DFT results

formula & space group & case & functional & result \\
\hline
monoclinic Ga2Al3P2As3 & Cm, No. 8 & - & PET-OMat-S (machine-learned potential) & E_form -0.5 eV atom⁻¹ \\
monoclinic SnSSe & P21/m, No. 11 & isolated sheet, 2-layer & PET-OMat-S+D3(BJ) (machine-learned potential) & energy of cleavage 0.4 J m⁻² \\